HSE06 predicts that VNbO4 in Cmmm (on the lattice of TaNbO4) has a calculated band gap of 0.0 eV.

RPBE gives CuO in P42/mmc (at 2 GPa) a calculated band gap of 0.0 eV.

PBE gives baddeleyite-type TiO2 in P21/c (+3% biaxial strain in the (100) plane, other dimensions held) a calculated band gap of 2.3 eV. When TiO2 (TiO2(B)) is measured, the band gap is 3.0 eV (n-type).

PBEsol predicts that Sn3Si7 in R3m (-2.4% biaxial strain in the (0001) plane, other dimensions held) has a calculated band gap of 0.0 eV.